formula	space group	system	functional	remark	result
orthorhombic AgBiOCl2	Cmcm	nanosheet, number of layers: 1	r²SCAN+rVV10	doubtful	hole eff. mass (directional harmonic avg.) 2.243 mₑ
Ge2SSe	P21/m	sheet, 4 layers	DFT (LDA)	doubtful	hole eff. mass (directional harmonic avg.) 0.476 mₑ
orthorhombic InAl2P2As	Imm2	-	DFT-PBEsol	-	hole eff. mass (directional harmonic avg.) 0.250 mₑ; max. Γ phonon freq. (computed cell) 415.2 cm^-1
monoclinic ZrSi2N4	P21/m	-	DFT-PBEsol	doubtful	hole eff. mass (directional harmonic avg.) 1.481 mₑ
rhombohedral Mg4Zn3CdTe8	R3m	-	PBE+D4	-	hole eff. mass (directional harmonic avg.) 0.225 mₑ; mixing enthalpy with respect to R3m MgCdTe2 and R3m MgZnTe2 1.665 meV per atom
tetragonal TlBiF4	P-421m	-	DFT-PBE	-	hole eff. mass (directional harmonic avg.) 0.922 mₑ
LaYTaNbO8	P2	-	DFT-PBEsol	-	hole eff. mass (directional harmonic avg.) 1.855 mₑ; mixing enthalpy with respect to P2 LaYTa2O8 and P2 LaYNb2O8 -0.464 meV per atom
Sr2AlNbO6	P4/mmm	-	DFT-r2SCAN	doubtful	hole eff. mass (directional harmonic avg.) 1.378 mₑ
monoclinic WTeS	C2/m	nanosheet, number of layers: 1	DFT-r2SCAN	-	hole eff. mass (directional harmonic avg.) 1.825 mₑ
SnGeSi6O16	C2	-	DFT-PBE	-	hole eff. mass (directional harmonic avg.) 2.888 mₑ
trigonal BaSr2Sn3O9	P-3m1	-	AM05	doubtful	hole eff. mass (directional harmonic avg.) 0.994 mₑ
orthorhombic Na3LiCu4O4	Imm2	-	DFT-r2SCAN	doubtful	hole eff. mass (directional harmonic avg.) 3.125 mₑ
HfO2	P42/nmc	-	DFT-PBE	doubtful	hole eff. mass (directional harmonic avg.) 1.248 mₑ
monoclinic ordered SnS1.5Se0.5	Cm	nanosheet, 2-layer-thick film	PBE+D3(BJ)	-	hole eff. mass (directional harmonic avg.) 0.452 mₑ
tetragonal Pb3SSeTe	I4mm	-	GLLB-SC	-	hole eff. mass (directional harmonic avg.) 0.171 mₑ
orthorhombic Hf2SiGeO8	Cmmm	-	DFT-r2SCAN	-	hole eff. mass (directional harmonic avg.) 1.761 mₑ; isotropic shear modulus μ (Hill approximation) 132.6 GPa; Young's modulus (Voigt–Reuss–Hill average) 338.3 GPa; max. Γ phonon freq. (computed cell) 846.2 cm^-1; Poisson's ratio (Hill) 0.276; longitudinal wave speed cL in a polycrystal 7.460 km s⁻¹